4H-AlGaN2 (thickness 20 µm, doping 2e15 cm⁻³) by PBE bands corrected to HSE06 with PBE electron-phonon scattering, in energy-diffusion and device equations => V_(BR) 5920 V, maximum electric field at breakdown 3.36 MV/cm